Calculated properties

Within r2SCAN+rVV10 with HSE06 band edges, Be on Ga's site in GaAlSb2 (space group P-4m2) (an ordered alloy) (remark: this method missed its lab check) is found to have a maximum stable charge state of 0.00 e and a lowest thermodynamically stable charge state of -1 e.

Within r2SCAN with HSE06 band edges, Pt on Y's site in YAl3N4 (space group Cm) (an ordered alloy) (remark: a charge may not be stable; the carriers may be the host's own) is found to have a maximum stable charge state of 3 e.

Interstitial N in MgZn3Se4 (space group P-43m) (an ordered alloy) was studied in DFT-HSE06 (remark: a lower state may be missing; this method missed its lab check), where its maximum stable charge state equals 1 e and its lowest thermodynamically stable charge state equals -1 e.

Substitutional In on the Zr site in monoclinic ZrO2 (space group P21/c, #14) was studied in DFT-HSE06 (remark: a further charge may be stable; not checked against measurements), where its maximum stable charge state equals 1 e and its lowest thermodynamically stable charge state equals -1 e.

Within r2SCAN+rVV10 with HSE06 band edges, substitutional Ir on the Pb site in B1 PbS (remark: a charge may not be stable; a further charge may be stable; this method missed its lab check) is found to have a maximum stable charge state of 1 e and a lowest thermodynamically stable charge state of -3 e.

Zr on Nb's site in B-Nb2O5 (space group C2/c) was studied in DFT-HSE06, where its maximum stable charge state equals 1 e and its lowest thermodynamically stable charge state equals -1 e.

Within DFT-HSE06, substitutional Au on the Li site in ferroelectric LiNbO3 (space group R3c, #161) (remark: a further charge may be stable) is found to have a maximum stable charge state of 4 e and a lowest thermodynamically stable charge state of 0.00 e.

B on O's site in cubic La2O3 (space group Ia-3) was studied in DFT-HSE06 (remark: a further charge may be stable), where its maximum stable charge state equals 5 e.

Within dielectric-dependent range-separated hybrid r2SCAN, CH2 on N's site in free-standing monolayer h-BN is found to have a highest stable charge state of 1 e and a minimum stable charge state of -1 e.

Within DFT-HSE06, substitutional Cd on the Al site in In3AlAs4 (space group P-43m, #215) (chemically ordered alloy) (remark: not checked against measurements) is found to have a maximum stable charge state of 0.00 e and a lowest thermodynamically stable charge state of -1 e.

Substitutional Si on the As site in Ga7AlAs8 (space group F-43m, #216) (site 16e of an ordered alloy, 4 Ga neighbours, ⟨d⟩ = 2.46 Å) was studied in r2SCAN with HSE06 band edges (remark: this method missed its lab check), where its maximum stable charge state equals 0.00 e and its lowest thermodynamically stable charge state equals -1 e.

Within r2SCAN with HSE06 band edges, substitutional Re on the W site in WO3 (space group P21/c, #14) (remark: a further charge may be stable) is found to have a maximum stable charge state of 1 e and a lowest thermodynamically stable charge state of 0.00 e.